Computed values

| formula | space group | system | functional | remark | result |
|---|---|---|---|---|---|
| HZO (HfZrO<sub>4</sub>) | Pc | cobalt-for-hafnium substitution (Co<sub>Hf</sub>), atomically ordered alloy, global-minimum geometry for each charge state q | DFT-r2SCAN | not checked against measurements | defect relaxation volume in charge state -3 at E<sub>F</sub> = E<sub>VBM</sub> 5.7 Å^3; V<sub>rel</sub> (q = -3, E<sub>F</sub> = CBM) -0.6 Å^3 |
| CH3 adsorbed on Mo(111) | - | - | r2SCAN+rVV10//rev-vdW-DF2 | the same calculation in rev-vdW-DF2 missed its lab check on binding energies | harmonic free energy of adsorption at 10 Pa and 200 °C -1.22 eV; harmonic free energy of adsorption at 10 Pa and 300 °C -0.98 eV; harmonic free energy of adsorption at 10 Pa and 400 °C -0.74 eV |
| In-Ga-Zn oxide (amorphous, 1:3:6 metal atomic ratio) | - | O atom (bonded to 1 In, 1 Ga and 2 Zn; 2.99 Å from the defect) at an O vacancy holding one H (charge +1; as H on metal; the missing O was bonded to 1 In, 1 Ga and 2 Zn; nearest metals Ga at 1.9 Å, Zn at 2.0 Å, Zn at 2.4 Å, In at 2.8 Å and Zn at 3.6 Å) | HSE06 on r2SCAN geometries | such values missed their lab check; a learned potential made the glass | C_Q (e²qQ/h) of ¹⁷O -2.20 MHz |
| pristine m-HfO<sub>2</sub>(001) | - | ordered monolayer of the phosphonic acid C6H7O3P (R-PO(OH)2 → RPO3H* + H*, R = phenyl, H* on a surface anion), surface density 2.53 molecules per nm², 2 in each cell | r2SCAN+rVV10 on rev-vdW-DF2 geometries | not checked against measurements; protons moved, so the layer isn't quite the equation's product; includes a rearrangement of the surface | reaction energy per molecule relative to the uncoated surface and gas-phase molecules (negative = favorable) -4.59 eV |
| bilayer of GaSe-type In2SSe (S-In-In-Se from the bottom) on InSe midway between AbbA BccB and AbbA CaaC stacking | - | stacking order: bottom → top, anions: uppercase, in-plane lattices: strained to match | DFT (LDA) | not checked against measurements | total energy minus that of the AbbA BccB stacking sequence 22.87 meV per unit cell; d<sub>int</sub> (distance between the layers' facing atomic planes) 2.983 Å; potential step (top vacuum minus bottom vacuum) 148.9 mV |
| gas-phase ion-pair formation e⁻ + PMe3 → PMe2⁺ + CH3⁻ + e⁻ | - | - | r2SCAN-D4//ωB97X-D3(BJ) | not checked against measurements | 0 K thermochemical limit for the reaction 10.99 eV |
| IrAl | Pm-3m | nitrogen atoms inserted at random interstitial positions, 2.8 per 100 host sites, initial site from a DFT search | DFT-PBEsol | the interstitials may not be on their most stable site; many interstitials left their starting site | closest N···N contact 2.50 Å; minimum N–Al nearest-neighbor distance 1.79 Å; minimum N–Ir nearest-neighbor distance 1.96 Å; closest Al···Al contact 2.79 Å; minimum Al–Ir nearest-neighbor distance 2.37 Å; closest Ir···Ir contact 2.71 Å |
| SiF adlayer on Si-terminated CoSi<sub>2</sub>(111) | - | 1.12 nm² surface supercell | optB88-vdW//rev-vdW-DF2 | not checked against measurements; at best metastable in rev-vdW-DF2; lies above a mixture of thinner and denser layers in rev-vdW-DF2 | mean energy of formation per adspecies at a surface density of 12.6 nm⁻², relative to HF(g), SiH<sub>4</sub>(g) and H<sub>2</sub>(g) -1.16 eV |